DFT results

At the HSE06+D3(BJ) level, a sheet of NbMo2Se4Te2 in Cm (2 layers) shows a workfunction of 5.52 eV.
At the HLE17 level, a (11-20)-oriented surface of SrAuBi in P-6m2 (t_film = 11.9 Å) shows a workfunction of 3.98 eV.